First-principles data

We ran MACE-MPA-0 (machine-learned potential) on Ni₂IrCuAl₂ [P4̄m2, no. 115] and found that its volume is 15.5 Å³/atom.

We ran DFT-r2SCAN on β-nickel monoaluminide (at 1.5 GPa) (remark: without LO-TO splitting) and found that its highest zone-center phonon is 314 cm-1.